GGA-PBEsol gives Fe(111) surface in Fm-3m, No. 225 (15.7 Å film) (remark: doubtful) a work function Φ of 5.28 eV. Experimentally, Fe (bcc, Im-3m) has a work function of 4.81 eV (single crystal, (111) face, photoemission).